At the r2SCAN+rVV10 level, a wurtzite-type Zn0.67Mg0.33O(0001) capacitor with N-terminated NbN(111) electrodes at zero bias (monodomain ordered-alloy ferroelectric (zigzag minority-cation chains) 8 cation layers thick, B1 NbN constrained to its in-plane lattice, abrupt interfaces) (remark: this method missed its lab check; an electrode reconstructed; a band edge is near the Fermi level in r2SCAN+rVV10, so carriers may spill into the film; includes any change in the interface's bonding) shows an electron barrier change ΔΦ_n upon polarization switching (away from the electrode minus toward it) of -0.21 eV, an n-type SBH difference between polarization states (away from minus toward the electrode, scaled to large film thickness) of -0.21 eV and a λ_eff of -0.011 angstrom.
At the PBEsol with a finer k-mesh on r2SCAN+rVV10 geometries level, a shorted capacitor of wurtzite Al0.75Sc0.25N (0001) between Ta-ended TaN(111) electrodes (8 cation planes thick, ordered alloy with zigzag chains of the rarer cation, rock-salt TaN strained to fit the film, abrupt single-domain model) (remark: the same calculation in r2SCAN+rVV10 missed its lab check; an electrode reconstructed; includes any change in the interface's bonding) shows an electron barrier change ΔΦ_n upon polarization switching (away from the electrode minus toward it) of -0.20 eV.
At the PBEsol on r2SCAN+rVV10 geometries level, a wurtzite-type AlN(0001) capacitor with Co-terminated CoAl(001) electrodes at zero bias (8 cation planes in the film, lattice mismatch taken up by straining the CsCl-type CoAl, sharp-interface monodomain model) (remark: the same calculation in r2SCAN+rVV10 missed its lab check; includes any change in the interface's bonding) shows an electron barrier change ΔΦ_n upon polarization switching (away from the electrode minus toward it) of 0.52 eV.
At the RPBE on r2SCAN+rVV10 geometries level, a shorted capacitor of tetragonal (P4mm) PbTiO3 (001) between Pt(001) electrodes (17 cation planes thick, ending in PbO, at -1% biaxial strain, fcc Pt strained to fit the film, abrupt single-domain model) (remark: the same calculation in r2SCAN+rVV10 missed its lab check; includes any change in the interface's bonding) shows an electron barrier change ΔΦ_n upon polarization switching (away from the electrode minus toward it) of 0.42 eV.
At the RPBE on r2SCAN+rVV10 geometries level, a shorted metal-ferroelectric-metal structure of Pca2_1 Hf0.5Zr0.5O2(001) with W(110) as top and bottom electrodes (8 cation planes thick, ordered alloy, bcc W strained to fit the film, abrupt single-domain model, polarization counted from cubic fluorite, with 1/6 O added for each outermost cation at its top interface, at the top electrode) (remark: the same calculation in r2SCAN+rVV10 missed its lab check; includes any change in the interface's bonding) shows an electron barrier change ΔΦ_n upon polarization switching (away from the electrode minus toward it) of -0.25 eV.
According to RPBE on r2SCAN+rVV10 geometries, a w-GaN(0001) capacitor (Cu(111) electrodes, shorted, V = 0) (idealized single-domain stack with sharp interfaces, film of 8 cation planes, its in-plane lattice imposed on cubic close-packed Cu) (remark: the same calculation in r2SCAN+rVV10 missed its lab check; includes any change in the interface's bonding) has an electron barrier change ΔΦ_n upon polarization switching (away from the electrode minus toward it) of -0.09 eV.
At the PBEsol on r2SCAN+rVV10 geometries level, a shorted capacitor of polar (Pca21) Hf0.5Zr0.5O2 (001) between Mo(110) electrodes (8 cation planes thick, ordered alloy, bcc Mo strained to fit the film, abrupt single-domain model, polarization counted from cubic fluorite, with 1/2 N added for each outermost cation at its top interface, at the bottom electrode) (remark: the same calculation in r2SCAN+rVV10 missed its lab check; includes any change in the interface's bonding) shows an electron barrier change ΔΦ_n upon polarization switching (away from the electrode minus toward it) of 0.12 eV.
At the PBEsol on r2SCAN+rVV10 geometries level, a shorted capacitor of wurtzite GaN (0001) between N-ended HfN(111) electrodes (8 cation planes thick, rock-salt HfN strained to fit the film, abrupt single-domain model) (remark: the same calculation in r2SCAN+rVV10 missed its lab check; an electrode reconstructed; sensitive to the k-mesh; a band edge is near the Fermi level in r2SCAN+rVV10, so carriers may spill into the film; includes any change in the interface's bonding) shows an electron barrier change ΔΦ_n upon polarization switching (away from the electrode minus toward it) of -0.30 eV.